Calculated properties

Ba2Cu2US5 (space group C2/m), at 300 K by DFT-r2SCAN → upper cut-off frequency enclosing 50% of the integrated spectral thermal conductivity κ(ω) for 100 nm grains 49 cm^-1, upper cut-off frequency enclosing 90% of the integrated spectral thermal conductivity κ(ω) for 100 nm grains 100 cm^-1
Cr2ZnO6 (space group C2/m), at 300 K by r²SCAN+U → upper cut-off frequency enclosing 50% of the integrated spectral thermal conductivity κ(ω) for 100 nm grains 109 cm^-1, upper cut-off frequency enclosing 90% of the integrated spectral thermal conductivity κ(ω) for 100 nm grains 628 cm^-1
La4O4SeS2 (space group Amm2), at 300 K by DFT-r2SCAN → upper cut-off frequency enclosing 50% of the integrated spectral thermal conductivity κ(ω) for 100 nm grains 75 cm^-1, upper cut-off frequency enclosing 90% of the integrated spectral thermal conductivity κ(ω) for 100 nm grains 239 cm^-1
BeAg2GeO4 (space group I-4), at 300 K by DFT-r2SCAN → upper cut-off frequency enclosing 50% of the integrated spectral thermal conductivity κ(ω) for 100 nm grains 67 cm^-1, upper cut-off frequency enclosing 90% of the integrated spectral thermal conductivity κ(ω) for 100 nm grains 328 cm^-1